{"compound": "YMg₃Ru", "space_group": "P2₁/m", "method": "r²SCAN", "⟨q_Bader⟩(Y) [e]": 1.44, "⟨q_Bader⟩(Mg) [e]": 0.80, "⟨q_Bader⟩(Ru) [e]": -3.84}